Computed values

At the r2SCAN+rVV10 level, Hf2SbTe2 (P2_1/m) shows a density of states at the Fermi energy of 0.49 per eV per atom.
According to r2SCAN+rVV10, AuAgSb4 (P2/m) has a density of states at the Fermi energy of 0.42 per eV per atom.
At the r²SCAN level, Co3Si (Pmmn) shows a density of states at the Fermi energy of 1.11 per eV per atom.
At the r²SCAN level, Cu2Ir2Ca3Si4 (Immm) shows a density of states at the Fermi energy of 0.30 per eV per atom.
According to r2SCAN+rVV10, BaAg2SnSb2 (P-3m1) has a density of states at the Fermi energy of 0.059 per eV per atom.
At the r²SCAN level, Pd4Y3La (Pm) shows a density of states at the Fermi energy of 0.66 per eV per atom.
According to r²SCAN, Al12Pd7La2 (P-6) has a density of states at the Fermi energy of 0.25 per eV per atom.
At the r²SCAN level, Zn5Pd2 (P4/mbm) shows a density of states at the Fermi energy of 0.36 per eV per atom.
According to r²SCAN, SnNi4Y2Ge3 (P-4m2) has a density of states at the Fermi energy of 0.55 per eV per atom.
According to r²SCAN, CaPd4Bi2 (P42/mnm) has a density of states at the Fermi energy of 0.39 per eV per atom.
At the r²SCAN level, RhScP (Pnma) shows a density of states at the Fermi energy of 0.64 per eV per atom.
According to r²SCAN, AlPd2La2 (Immm) has a density of states at the Fermi energy of 0.70 per eV per atom.